Simulation summary

- V7(BO3)8 (R-3): r2SCAN+U average volume per atom 9 A^3/atom